First-principles data

When the band of the Si-O stretch of OH bonded to Si (mixed with the motion of the slab's own bonds; the higher in wavenumber of 2 such; one mode per cell) at the reacting site before the step O-H* + SiH2I2 → O-SiH2I* + HI on amorphous SiO$_2$ with a surface OH density of 4.1 nm⁻² (cell area 1.5 nm²) is calculated with GGA-PBEsol (remark: not checked against measurements; one small patch, and a learned potential made the glass; rough, from few k-points), the absolute IR intensity A per cell (E ∥ surface, both directions summed) is 29 km/mol.
We ran LAK on r²SCAN geometries on a Zn atom (bonded to 4 O; 3.88 Å from the defect) at interstitial H (charge +1; as a hydroxyl; nearest metals Ga at 2.3 Å, Zn at 2.4 Å, Zn at 2.5 Å, Ga at 2.6 Å and Zn at 3.2 Å) in InGaZnO$_4$ (amorphous, quench rate = 3 K/ps) (remark: such values missed their lab check; a learned potential made the glass) and found that its zinc-67 quadrupolar coupling C_Q is 12.0 MHz.